When S on N's site next to a vacancy of Ga in wurtzite GaN (space group P63mc) (charge 0, spin 1, about C1 symmetry, nucleus: Ga with 4 N at 1.93 to 1.95 Å, 1.93 Å from the atom with the most spin) is calculated with HSE06 (remark: the isotropic part lacks core polarization), the ⁶⁹Ga isotropic hyperfine coupling is -52.4 MHz and the b(⁶⁹Ga) (axial hf term, A∥ = a + 2b) is 0.53 MHz.
We ran DD-PBE0 on HSE06 geometries on Tc on Ga's site in β-Ga2O3 (space group C2/m) (charge +1, spin 3/2, on the Ga site with 6 O at a mean 2.00 Å, about Cs symmetry, nucleus: Ga with 6 O at 1.91 to 2.13 Å, 3.14 Å from the atom with the most spin, mean of 2 alike) (remark: the isotropic part lacks core polarization) and found that its ⁶⁹Ga isotropic hyperfine coupling is 23.6 MHz and its b(⁶⁹Ga) (axial hf term, A∥ = a + 2b) is 1.05 MHz.